formula	symmetry	system	observed	method	result
BiBrCa4Te2	I4/mmm	at 1.5 GPa	-	r²SCAN	calculated E_g^dir 1.316 eV
cubic perovskite silver tantalate	-	-	-	HSE	calculated E_g^dir 3.732 eV
AsGa2Sb	P3m1	at 2 GPa	GaAs0.5Sb0.5 (alloy, F-43m) at ambient pressure: band gap 0.81 eV	HSE	calculated E_g^dir 0.264 eV
Cu2HgSe4Si	I-42m	(001)-plane biaxial strain: -1.5%	-	HISS+SOC	calculated E_g^dir 1.576 eV; E(ε) − E(0) 2.726 meV per atom; average in-plane stress (tensile positive) -1.311 GPa